Task: estimate the RPBE ΔSCF on r2SCAN+rVV10 geometries result for an S atom (bonded to H and C, and to 2 Mo of the surface) of intact adsorbed EtSH on 0.5 ML O(3-fold hollow)/Mo(110)-(2×1) (surface coverage 0.89 nm⁻²) (remark: not checked against measurements; at best metastable, as a reacted form is lower).
Answer: core-level S 2p3/2 binding-energy shift (relative to S bonded to H and C in gaseous EtSH, after adding the adsorbate-free surface's work function) -0.39 eV

Q: What does RPBE ΔSCF on r2SCAN+rVV10 geometries give for an S atom (in C6H5S; bonded to C, and to 2 Ru of the surface) of reacted PhSH (split into C6H5S (on O and Ru) and H (on Ru)) on Ru(0001) with one hcp-bound O atom per four top-layer Ru atoms (2×2 periodicity) (surface coverage 0.99 nm⁻²) (remark: not checked against measurements; other products may be lower)?
A: The core-level S 2p3/2 binding-energy shift (relative to S bonded to H and C in gaseous PhSH, after adding the adsorbate-free surface's work function) is -2.10 eV.

Q: What does r2SCAN ΔSCF on r2SCAN+rVV10 geometries give for an S atom (bonded to O and Si of the surface) of adsorbed atomic S on SiO2 (amorphous, 4.1 surface OH per nm²) (surface coverage 0.69 nm⁻²) (remark: not checked against measurements; one small patch, and a learned potential made the glass; the surface is metastable, as it has a lower form; a bond of the surface opens)?
A: The S 2p3/2 XPS peak shift in binding energy, referenced to S with 2 bonded H neighbours in H2S vapour is -0.35 eV, the initial-state S 2p3/2 chemical shift referenced to S bonded to 2 H atoms in the free H2S molecule is 1.43 eV and the final-state relaxation contribution to the S 2p3/2 chemical shift from sulfur bonded to 2 hydrogen atoms in the free H2S molecule is -1.78 eV.

Q: What does HSE06 ΔSCF on r2SCAN+rVV10 geometries give for an S atom (in CH3O3S; bonded to 3 O and C) of the adsorbed product of the step OH* + MeSO3H → O3SMe* + H2O on hydroxyl-covered monoclinic HfO2(-111) with OH densities of 2.3 nm⁻² (terminal) and 2.3 nm⁻² (bridging) (surface coverage 0.76 nm⁻²) (remark: not checked against measurements; the product may have lower forms)?
A: The S 2p3/2 binding energy shift with respect to S bound to 3 O and one C in gaseous methanesulfonic acid is -1.00 eV.